With r2SCAN shifted to the HSE06 gap, we obtain for K2Ti2O5 (C2/m) a refractive index n (λ → ∞) of 1.83, an electronic part of the relative permittivity (εel) of 3.34, a RI at 589 nm of 1.86, an optical birefringence (λ → ∞) of 0.132, an optical anisotropy Δn (589 nm) of 0.139 and an Abbe number of 32.
Calculations on Cs2SrYbSb2 (#115) with r2SCAN+rVV10 shifted to the HSE06 gap yield a refractive index n (λ → ∞) of 2.28, an electronic part of the relative permittivity (εel) of 5.21, a RI at 589 nm of 2.59, an optical birefringence (λ → ∞) of 0.009, an optical anisotropy Δn (589 nm) of 0.008 and an energy at which direct absorption first reaches 1 per micrometre of 2.12 eV.
Calculations on TlNd(SeO4)2 (#12) with r2SCAN shifted to the HSE06 gap yield a refractive index n (λ → ∞) of 1.71, an electronic part of the relative permittivity (εel) of 2.93, a RI at 589 nm of 1.74, an optical birefringence (λ → ∞) of 0.042, an optical anisotropy Δn (589 nm) of 0.044 and an Abbe number of 40.
Calculations on C12H8N2O4S3 (P21212) with r2SCAN+rVV10 shifted to the HSE06 gap yield a refractive index n (λ → ∞) of 2.02, an electronic part of the relative permittivity (εel) of 4.06, a RI at 589 nm of 2.14, an optical birefringence (λ → ∞) of 0.271, an optical anisotropy Δn (589 nm) of 0.336 and an Abbe number of 7.9.
With r2SCAN shifted to the HSE06 gap + SOC, we obtain for Pb2B5O9I (#34) a refractive index n (λ → ∞) of 2.08, an electronic part of the relative permittivity (εel) of 4.33, a RI at 589 nm of 2.19, an optical birefringence (λ → ∞) of 0.213, an optical anisotropy Δn (589 nm) of 0.306 and an Abbe number of 12.
With r2SCAN+rVV10 shifted to the HSE06 gap, we obtain for Ca3As2 (calcium arsenide) (#164) a refractive index n (λ → ∞) of 2.73, an electronic part of the relative permittivity (εel) of 7.44, a RI at 589 nm of 3.27, an optical birefringence (λ → ∞) of 0.055, an optical anisotropy Δn (589 nm) of 0.159 and an energy at which direct absorption first reaches 1 per micrometre of 2.36 eV.
Calculations on RbLiZrS3 (Cmcm) with r2SCAN shifted to the HSE06 gap yield a refractive index n (λ → ∞) of 2.39, an electronic part of the relative permittivity (εel) of 5.73, a RI at 589 nm of 2.65, an optical birefringence (λ → ∞) of 0.276, an optical anisotropy Δn (589 nm) of 0.480 and an energy at which direct absorption first reaches 1 per micrometre of 2.47 eV.
Calculations on Rb3K3CoF8 (#166) with r2SCAN+U shifted to the HSE06 gap yield a refractive index n (λ → ∞) of 1.42, an electronic part of the relative permittivity (εel) of 2.00, a RI at 589 nm of 1.42, an optical birefringence (λ → ∞) of 0.000, an optical anisotropy Δn (589 nm) of 0.000 and an Abbe number of 79.
With r2SCAN+U shifted to the HSE06 gap, we obtain for SrCr3O(PO4)3 (P21/m) a refractive index n (λ → ∞) of 1.78, an electronic part of the relative permittivity (εel) of 3.17, a RI at 589 nm of 1.81, an optical birefringence (λ → ∞) of 0.028, an optical anisotropy Δn (589 nm) of 0.035 and an Abbe number of 31.
With r2SCAN+rVV10 shifted to the HSE06 gap, we obtain for Cs5AsP4S12 (#84) a refractive index n (λ → ∞) of 2.18, an electronic part of the relative permittivity (εel) of 4.77, a RI at 589 nm of 2.31, an optical birefringence (λ → ∞) of 0.060, an optical anisotropy Δn (589 nm) of 0.096 and an Abbe number of 12.
With r2SCAN+U shifted to the HSE06 gap, we obtain for Co2FePaO6 (#146) a refractive index n (λ → ∞) of 2.22, an electronic part of the relative permittivity (εel) of 4.93, a RI at 589 nm of 2.32, an optical birefringence (λ → ∞) of 0.034, an optical anisotropy Δn (589 nm) of 0.036 and an Abbe number of 14.
With r2SCAN+U shifted to the HSE06 gap, we obtain for Ba2CuMgCr2F14 (#15) a refractive index n (λ → ∞) of 1.53, an electronic part of the relative permittivity (εel) of 2.33, a RI at 589 nm of 1.54, an optical birefringence (λ → ∞) of 0.011, an optical anisotropy Δn (589 nm) of 0.012 and an Abbe number of 77.
With r2SCAN shifted to the HSE06 gap, we obtain for RbK2PtO4 (#119) a refractive index n (λ → ∞) of 2.11, an electronic part of the relative permittivity (εel) of 4.46, a RI at 589 nm of 2.52, an optical birefringence (λ → ∞) of 0.635, an optical anisotropy Δn (589 nm) of 0.912 and an energy at which direct absorption first reaches 1 per micrometre of 2.08 eV.
Calculations on Li2AcPuO6 (#148) with r2SCAN shifted to the HSE06 gap yield a refractive index n (λ → ∞) of 2.12, an electronic part of the relative permittivity (εel) of 4.50, a RI at 589 nm of 2.22, an optical birefringence (λ → ∞) of 0.015, an optical anisotropy Δn (589 nm) of 0.011 and an Abbe number of 13.
With r2SCAN+U shifted to the HSE06 gap, we obtain for NiFeGaO4 (#74) a refractive index n (λ → ∞) of 2.10, an electronic part of the relative permittivity (εel) of 4.40, a RI at 589 nm of 2.18, an optical birefringence (λ → ∞) of 0.098, an optical anisotropy Δn (589 nm) of 0.131 and an Abbe number of 16.
With r2SCAN shifted to the HSE06 gap, we obtain for TlBa2PuO6 (#12) a refractive index n (λ → ∞) of 2.34, an electronic part of the relative permittivity (εel) of 5.46, a RI at 589 nm of 2.63, an optical birefringence (λ → ∞) of 0.049, an optical anisotropy Δn (589 nm) of 0.060 and an energy at which direct absorption first reaches 1 per micrometre of 2.28 eV.